DFT results

atomic I adsorbed on Ir(111) precovered with 1.9 hfac per nm², 1.61 nm² cell, hfac: hexafluoroacetylacetonate | rev-vdW-DF2 | shortest I–Ir bond length between adsorbate and surface 2.70 Å